Calculated properties

compound & space group & case & method & remark & result & experiment \\
\hline
yttrium scandium aluminum nitride Y$_3$Sc$_2$AlN$_6$ & P1 & - & r2SCAN & - & lattice constant a 6.526 Å; lattice constant b 6.511 Å; lattice constant c 7.504 Å & - \\
chromium tin selenide Cr$_4$SnSe$_8$ & F-43m & neutral antisite tin on the chromium sublattice, 26-atom cell, from the pure elements & PET-OMat-S (machine-learned potential) & - & formation energy 0.50 eV & - \\
YbAu$_4$ intermetallic & C2/m & substitutional indium impurity at the gold site, 1 in 24 & HSE06 & doubtful: it includes the strain energy of another functional's geometry & substitution energy -0.23 eV & - \\
tin germanide SnGe & P6$_3$mc & (10-10)-oriented surface, 7.5 Å film, hydrogen-capped & HSE06 & - & calculated smallest direct gap 1.322 eV & - \\
Mg$_2$ZrPt$_9$ intermetallic & P4/mmm & substitutional palladium impurity at the platinum site (site 1 of 4), 1 in 18 & MACE-MPA-0 (machine-learned potential) & - & substitution energy 0.25 eV & - \\
Sn6SiO8 & F-43m & Mn substituting for Sn, 16.7% Mn & PBEsol & - & net spin moment of the cell 5 μB; largest spin moment on one atom 3.947 μB & - \\
tantalum gallium aluminum carbide Ta$_4$GaAlC$_2$ & P-6m2 & substitutional nitrogen impurity at the carbon site, 1 in 8 & PBEsol & - & substitution energy -0.57 eV & - \\
Mg$_4$Au$_3$In intermetallic & R-3m & - & PET-OMat-S (machine-learned potential) & - & elastic constant C44 17.81 GPa; Poisson's ratio (Hill average) 0.358 & - \\
hexagonal FeGe & P6/mmm & - & HSE06 & - & density of states within about 0.4 eV of the Fermi level 0.335 states/eV per atom; spin polarisation near the Fermi level 4.19 %; largest spin moment on one atom 2.616 μB & ordered moment 1.67 μB (hexagonal, for Fe, 4.2 K) \\
SrCrMn2F8 & No. 65 & (1 0 0) slab, 10.5 Å film & HSEsol & not the ground state & ionization energy 5.08 eV & - \\
Ag2PdF4 & P21/c & (010) surface, 4.4 Å film & PBEsol & - & mean distance to the nearest neighbour 2.031 Å; distance between the film's outermost nuclei 2.798 Å; shortest distance between two atoms 1.949 Å & - \\
Sc$_4$C$_2$SbP & P-6m2 & substitutional bismuth impurity at the antimony site, 1 in 4 & PET-OMAD-S (machine-learned potential) & - & substitution energy 0.22 eV & - \\